{"formula": "CNTi₂", "sg": "P4/mmm", "xc": "DFT-r2SCAN", "unscreened intraband plasma energy [eV]": 5.95, "smallest eigenvalue of the unscreened plasma frequency tensor [eV]": 5.82, "position of the lowest plasmon resonance [eV]": 12.26, "solar absorptivity of the opaque material [%]": 47, "visible light transmittance of a 10 nm film [%]": 49, "hyperbolic bandwidth [eV]": 0.00}